## BiSrKIBr (P4/nmm)
r2SCAN, for the best-conducting or the mean polarisation results
lowest plasmon energy ħω_p (highest-conductivity or averaged polarization): 2.32 eV

## LiMgPt2Sb2 (R3m)
r2SCAN, for the best-conducting or the mean polarisation results
lowest plasmon energy ħω_p (highest-conductivity or averaged polarization): 15.29 eV

## Rb2Na3Mg2Sb6 (P4mm)
r2SCAN, for the best-conducting or the mean polarisation results
lowest plasmon energy ħω_p (highest-conductivity or averaged polarization): 2.63 eV

## TiOI (Pmmn)
r2SCAN, for the best-conducting or the mean polarisation results
lowest plasmon energy ħω_p (highest-conductivity or averaged polarization): 2.01 eV

## ScSn3 (Cmcm), wavelength: 633, thickness: 10
PBEsol, for the best-conducting or the mean polarisation results
lowest plasmon energy ħω_p (highest-conductivity or averaged polarization): 14.05 eV

## H-phase Ti2CS
r2SCAN+rVV10, for the best-conducting or the mean polarisation results
lowest plasmon energy ħω_p (highest-conductivity or averaged polarization): 9.53 eV

## NbPS (Immm)
r2SCAN+rVV10, for the best-conducting or the mean polarisation results
lowest plasmon energy ħω_p (highest-conductivity or averaged polarization): 21.32 eV

## LiMgCd (Pnma)
r2SCAN, for the best-conducting or the mean polarisation results
lowest plasmon energy ħω_p (highest-conductivity or averaged polarization): 8.89 eV

## LuSe3 (P4/nmm)
r2SCAN+rVV10, for the best-conducting or the mean polarisation results
lowest plasmon energy ħω_p (highest-conductivity or averaged polarization): 19.13 eV

## Sn4PbBa (P6/mmm)
r2SCAN, for the best-conducting or the mean polarisation results
lowest plasmon energy ħω_p (highest-conductivity or averaged polarization): 11.77 eV

## LuPt2 (Imma)
r2SCAN, for the best-conducting or the mean polarisation results
lowest plasmon energy ħω_p (highest-conductivity or averaged polarization): 13.50 eV

## Sn5AlSr2 (P4/mmm)
r2SCAN, for the best-conducting or the mean polarisation results
lowest plasmon energy ħω_p (highest-conductivity or averaged polarization): 13.05 eV

## ScYSe2 (P-3m1), wavelength: 633, thickness: 10
PBEsol, for the best-conducting or the mean polarisation results
lowest plasmon energy ħω_p (highest-conductivity or averaged polarization): 17.75 eV

## CaMgP2 (R-3m)
r2SCAN, for the best-conducting or the mean polarisation results
remark: above a zero of ε1 at 3.87 eV that is too damped to count
lowest plasmon energy ħω_p (highest-conductivity or averaged polarization): 15.83 eV

## Ba2Cd (I4/mmm), wavelength: 633, thickness: 10
r2SCAN, for the best-conducting or the mean polarisation results
lowest plasmon energy ħω_p (highest-conductivity or averaged polarization): 7.37 eV

## Mo6LuS8 (R-3)
r2SCAN, for the best-conducting or the mean polarisation results
remark: above a zero of ε1 at 0.55 eV that is too damped to count
lowest plasmon energy ħω_p (highest-conductivity or averaged polarization): 21.90 eV

## Sn3Ba (P63/mmc)
r2SCAN+rVV10, for the best-conducting or the mean polarisation results
lowest plasmon energy ħω_p (highest-conductivity or averaged polarization): 11.40 eV

## Pd2TlTe2 (I4/mmm), wavelength: 633, thickness: 10
PBE, for the best-conducting or the mean polarisation results
lowest plasmon energy ħω_p (highest-conductivity or averaged polarization): 1.57 eV

## Sn4BaP5 (R-3m)
r2SCAN, for the best-conducting or the mean polarisation results
lowest plasmon energy ħω_p (highest-conductivity or averaged polarization): 13.86 eV

## SnZn2Au2 (I4/mmm)
r2SCAN, for the best-conducting or the mean polarisation results
lowest plasmon energy ħω_p (highest-conductivity or averaged polarization): 10.65 eV

## PtNa2P (Cmcm)
r2SCAN+rVV10, for the best-conducting or the mean polarisation results
lowest plasmon energy ħω_p (highest-conductivity or averaged polarization): 11.60 eV

## LiSb2 (Fm-3m)
r2SCAN, for the best-conducting or the mean polarisation results
lowest plasmon energy ħω_p (highest-conductivity or averaged polarization): 4.71 eV

## Ga2Ta3 (P4/mbm)
r2SCAN+rVV10, for the best-conducting or the mean polarisation results
lowest plasmon energy ħω_p (highest-conductivity or averaged polarization): 20.06 eV

## BeTa2Si (Amm2), wavelength: 633, thickness: 10
PBEsol, for the best-conducting or the mean polarisation results
remark: above a zero of ε1 at 0.85 eV that is too damped to count
lowest plasmon energy ħω_p (highest-conductivity or averaged polarization): 20.53 eV

## NaHg (Cmmm)
r2SCAN, for the best-conducting or the mean polarisation results
lowest plasmon energy ħω_p (highest-conductivity or averaged polarization): 2.18 eV

## ReNbTi2 (Fm-3m)
r2SCAN, for the best-conducting or the mean polarisation results
lowest plasmon energy ħω_p (highest-conductivity or averaged polarization): 10.60 eV

## PdTe3Se2 (P-3m1), wavelength: 633, thickness: 10
r2SCAN, for the best-conducting or the mean polarisation results
remark: above a zero of ε1 at 5.86 eV that is too damped to count
lowest plasmon energy ħω_p (highest-conductivity or averaged polarization): 20.05 eV

## CuHf4Si4 (C2/m)
r2SCAN, for the best-conducting or the mean polarisation results
remark: above a zero of ε1 at 0.54 eV that is too damped to count
lowest plasmon energy ħω_p (highest-conductivity or averaged polarization): 18.95 eV

## PdInSb (I4/mmm)
r2SCAN, for the best-conducting or the mean polarisation results
lowest plasmon energy ħω_p (highest-conductivity or averaged polarization): 12.65 eV

## TaSeS (P3m1)
r2SCAN, for the best-conducting or the mean polarisation results
lowest plasmon energy ħω_p (highest-conductivity or averaged polarization): 21.58 eV

## Nb2PdS6 (C2/m)
r2SCAN+rVV10, for the best-conducting or the mean polarisation results
lowest plasmon energy ħω_p (highest-conductivity or averaged polarization): 21.88 eV

## CuPtNb6 (Pm-3)
r2SCAN, for the best-conducting or the mean polarisation results
lowest plasmon energy ħω_p (highest-conductivity or averaged polarization): 16.74 eV